Computed values

| formula | symmetry | method | result |
|---|---|---|---|
| Cl4 Pb1 | C2/c, no. 15 | r2SCAN+rVV10 | distance to the next valence band 0.00 eV |
| Sr2Pa2O5Se2 | I4/mmm | DFT-r2SCAN | theoretical band gap 2.00 eV |
| Cl1 I1 Zn1 | Cmmm, no. 65 | r2SCAN+rVV10 | energy above hull 20 meV/atom; cohesive energy 2.51 eV/atom; density 4.03 g/cm³; formation energy with spin-orbit coupling -1.019 eV/atom |
| Co1 La3 Sn3 | C2/m, no. 12 | DFT-r2SCAN | states at Fermi level with spin-orbit coupling 0.37 per eV per atom |
| As1 S4 Sc4 | I4/m, no. 87 | DFT-r2SCAN | formation energy -2.01 eV per atom |
| PtSe | P42/m | DFT-r2SCAN | shear modulus 40.2 GPa; Young's modulus 109 GPa; Poisson ratio 0.36; density 11.5 g/cm³; hydrostatic bulk modulus 132 GPa; universal anisotropy index 0.56 |
| B2 Fe1 Mg2 Rh5 | P4/mbm, no. 127 | DFT-r2SCAN | bulk modulus 200 GPa |
| S1 Se2 Zr1 | P21/m, no. 11 | DFT-HSE06 | theoretical band gap 1.26 eV |